DFT results

- Mo(110) (clean surface), MoO2Cl2 adsorbed on a full inhibitor layer of phenol (bound by phenol → C6H5O* + ½ H2; 2.6 per nm²), surface cell area 1.54 nm²: r²SCAN+rVV10 d(O_ads–Mo_surf), shortest 2.09 angstrom, smallest separation between an Mo atom of the molecule and an C atom of an inhibitor 2.16 angstrom, Δz of the precursor's Mo from the undisturbed layer's top heavy atom, positive above it 1.3 angstrom, net QTAIM (Bader) charge of the adsorbed species -0.96 e